Within r2SCAN+U, at the ground state's structure, La2Zr2O7 [Fd-3m] is found to have an estimated depth of Ce³⁺'s 5d level below the conduction band of 0.17 eV.
Within r2SCAN+U, Mn13Al4Sb2Si2O28 [C2/m] is found to have a density of 4.56 g/cm³ and an energy above competing phases of -19 meV/atom.